Al-doped SrTiO3 perovskite with 1 Al on Ti sites and 1 interstitial hydrogen per 8 f.u. (stress-free P1 cell, most stable ordering found, pseudocubic frame with a ≤ b ≤ c) was studied in r²SCAN+rVV10 (remark: not checked against measurements; omits the quantum motion that keeps real SrTiO3 non-polar; includes local shifts around the defects), where its site-averaged Ti polar displacement δ_a equals 0.008 angstrom, its polar displacement parallel to b averaged over titanium sites equals 0.074 angstrom and its average polar displacement of Ti along c equals 0.002 angstrom.